First-principles data

We ran r2SCAN+rVV10 on Ga2PoSe2 (space group No. 109) and found that its formation energy from the elements is -0.55 eV/atom.

We ran r2SCAN+rVV10 on Cs2MnGaS4 (space group No. 70) and found that its formation energy from the elements is -1.19 eV/atom.